ωB97M-V//ωB97X-D3(BJ) predicts that the gas-phase dissociation SbH2(NEtMe)⁻ → SbH(NEtMe)⁻ + H (remark: not checked against measurements; the ion is at best metastable) has an energy of dissociation at 0 K of 1.22 eV.

ωB97M-V//ωB97X-D3(BJ) predicts that the gas-phase dissociation InH2Me⁺ → InHMe⁺ + H (remark: not checked against measurements) has an energy of dissociation at 0 K of 0.55 eV.

ωB97M-V//ωB97X-D3(BJ) gives the dissociation of gas-phase YF$_{3}$⁺ into YF$_{2}$⁺ and F (remark: not checked against measurements) an energy of dissociation at 0 K of 0.80 eV.

ωB97M-V//ωB97X-D3(BJ) predicts that the gas-phase dissociation Se(NMe2)2⁺ → Se(NMe2)⁺ + NMe2 (remark: not checked against measurements) has an energy of dissociation at 0 K of 2.27 eV.

ωB97M-V//ωB97X-D3(BJ) predicts that the gas-phase dissociation GaMe2(OiPr)⁻ → GaMe2 + OiPr⁻ (remark: not checked against measurements) has an energy of dissociation at 0 K of 2.40 eV.

ωB97M-V//ωB97X-D3(BJ) predicts that the gas-phase dissociation Nb(SH)⁺ → Nb + SH⁺ (remark: not checked against measurements) has an energy of dissociation at 0 K of 6.99 eV.

ωB97M-V//ωB97X-D3(BJ) predicts that the gas-phase dissociation SiF3(acac)⁻ → SiF3⁻ + acac (acac: acetylacetonato) (remark: not checked against measurements) has an energy of dissociation at 0 K of 3.46 eV.

ωB97M-V//ωB97X-D3(BJ) gives the gas-phase dissociation n-Si4H10⁺ → SiH3SiHSiH2SiH3⁺ + H (parent molecule: tetrasilane) (remark: not checked against measurements) an energy of dissociation at 0 K of 1.50 eV.

ωB97M-V//ωB97X-D3(BJ) gives the gas-phase dissociation SnHEt3⁻ → SnEt3 + H⁻ (remark: not checked against measurements; the ion is at best metastable) an energy of dissociation at 0 K of 1.76 eV.

ωB97M-V//ωB97X-D3(BJ) gives the gas-phase dissociation Ru(PhEt)(chd)⁺ → Ru(chd) + PhEt⁺ (PhEt: ethylbenzene, chd: 1,3-cyclohexadiene) (remark: not checked against measurements) an energy of dissociation at 0 K of 5.66 eV.

ωB97M-V//ωB97X-D3(BJ) predicts that the gas-phase dissociation Mg(iPr)Cl⁺ → Mg(iPr) + Cl⁺ (remark: not checked against measurements) has an energy of dissociation at 0 K of 9.83 eV.

ωB97M-V//ωB97X-D3(BJ) gives the gas-phase dissociation RhClBr2⁻ → RhBr2 + Cl⁻ (remark: not checked against measurements; a ground state's spin is unsure) an energy of dissociation at 0 K of 2.72 eV.

ωB97M-V//ωB97X-D3(BJ) predicts that the dissociation of Al(SiCl$_{3}$)Cl$_{2}$⁻ into Al(SiCl$_{3}$)Cl⁻ and Cl in the gas phase (remark: not checked against measurements) has an energy of dissociation at 0 K of 3.92 eV.

ωB97M-V//ωB97X-D3(BJ) gives loss of Cl⁺ from gas-phase GeCl$_{3}$(NCO)⁺ leaving neutral GeCl$_{2}$(NCO) (remark: not checked against measurements) an energy of dissociation at 0 K of 5.83 eV.

ωB97M-V//ωB97X-D3(BJ) gives the gas-phase dissociation GeH2(C2H4)⁺ → GeH2⁺ (as loosely held pieces) + C2H4 (remark: not checked against measurements) an energy of dissociation at 0 K of 1.61 eV.

ωB97M-V//ωB97X-D3(BJ) predicts that the gas-phase dissociation CH2(SiMe3)2⁺ → (CH3)3SiCHSi(CH3)3⁺ (rearranged) + H (parent molecule: bis(trimethylsilyl)methane) (remark: not checked against measurements) has an energy of dissociation at 0 K of 1.43 eV.

ωB97M-V//ωB97X-D3(BJ) predicts that the gas-phase dissociation Si(CF3)Cl3⁻ → SiCl3 + CF3⁻ (remark: not checked against measurements) has an energy of dissociation at 0 K of 2.73 eV.

ωB97M-V//ωB97X-D3(BJ) gives the gas-phase dissociation TiCl(NH2)⁻ → Ti(NH2)⁻ + Cl (remark: not checked against measurements) an energy of dissociation at 0 K of 5.24 eV.

ωB97M-V//ωB97X-D3(BJ) predicts that the dissociation of Sc(OH)$_{2}$⁺ into Sc(OH) and OH⁺ in the gas phase (remark: not checked against measurements; spin-contaminated) has an energy of dissociation at 0 K of 12.07 eV.

ωB97M-V//ωB97X-D3(BJ) gives the gas-phase dissociation Pd(allyl)(NH2)⁻ → Pd(NH2)⁻ + allyl (remark: not checked against measurements) an energy of dissociation at 0 K of 2.23 eV.

ωB97M-V//ωB97X-D3(BJ) gives the gas-phase dissociation Zn(allyl)Cl⁻ → ZnCl + allyl⁻ (remark: not checked against measurements) an energy of dissociation at 0 K of 2.46 eV.

ωB97M-V//ωB97X-D3(BJ) gives the gas-phase dissociation Ti(NCO)(OMe)3⁺ → Ti(NCO)(OMe)2 + OCH3⁺ (rearranged) (remark: not checked against measurements) an energy of dissociation at 0 K of 1.68 eV.

ωB97M-V//ωB97X-D3(BJ) predicts that the gas-phase dissociation SiCl3(dmp)⁻ → SiCl3⁻ + dmp (dmp: 3-dimethylaminopropyl) (remark: not checked against measurements) has an energy of dissociation at 0 K of 1.29 eV.

ωB97M-V//ωB97X-D3(BJ) predicts that the gas-phase dissociation GaMe2(OEt)⁻ → GaMe2 + OEt⁻ (remark: not checked against measurements; the ion is at best metastable) has an energy of dissociation at 0 K of 2.45 eV.